Simulation summary

- Rh2Pt (Pnma): r²SCAN average interband ε₂ between 800 and 2500 nm 59
- Al$_5$Ba$_2$Ga$_3$ (P$\bar{4}$m2, No. 115): r²SCAN average interband ε₂ between 800 and 2500 nm 26
- CuInRh$_2$ (P4/mmm, No. 123): r²SCAN average interband ε₂ between 800 and 2500 nm 28
- Al$_4$Ga$_3$GeSr$_2$ (P$\bar{4}$m2, No. 115): r²SCAN average interband ε₂ between 800 and 2500 nm 21
- Y2GaAl (Fm-3m): r²SCAN average interband ε₂ between 800 and 2500 nm 22
- AlCa$_2$Rh$_2$ (Immm, No. 71): r²SCAN average interband ε₂ between 800 and 2500 nm 15
- BiCu$_4$Sr (F$\bar{4}$3m, No. 216): r²SCAN average interband ε₂ between 800 and 2500 nm 29
- CaPd4In6 (I-42m): r²SCAN average interband ε₂ between 800 and 2500 nm 31
- Nd2ReC2 (Pnma): r²SCAN average interband ε₂ between 800 and 2500 nm 22
- BiMo$_2$S$_2$ (P2$_1$/m, No. 11): r²SCAN average interband ε₂ between 800 and 2500 nm 9.6
- CuFe$_3$Pd$_4$ (P4/mmm, No. 123): r²SCAN average interband ε₂ between 800 and 2500 nm 28
- MgZrInAl (Pmmm): r²SCAN average interband ε₂ between 800 and 2500 nm 17
- GeRh$_2$Sb (Pmc2$_1$, No. 26): r²SCAN average interband ε₂ between 800 and 2500 nm 13
- Fe$_3$Hf$_2$Ir (R$\bar{3}$m, No. 166): r²SCAN average interband ε₂ between 800 and 2500 nm 36
- Y2CrAuC (P4/mmm): r²SCAN average interband ε₂ between 800 and 2500 nm 16
- La$_2$Pt$_9$Sr (R$\bar{3}$m, No. 166): r²SCAN average interband ε₂ between 800 and 2500 nm 41